Computed values

Within HSE06 hybrid DFT, ferroelectric orthorhombic HfO2 (+2% biaxial strain in (100), no Poisson relaxation) is found to have a calculated lowest direct band-gap energy E_dir of 6.255 eV. Experiment gives unstrained HfO2 (phase not stated) a smallest direct gap of 5.9 eV.